Calculated properties

We ran r2SCAN meta-GGA on a substitutional Be atom in cubic elemental silver [#225] and found that its Be Bader charge is 0.75 e, its μ(Be) is 0 Bohr magnetons, its defect relaxation volume is -7.1 Å^3 and its nearest Be–Ag separation is 2.83 Å.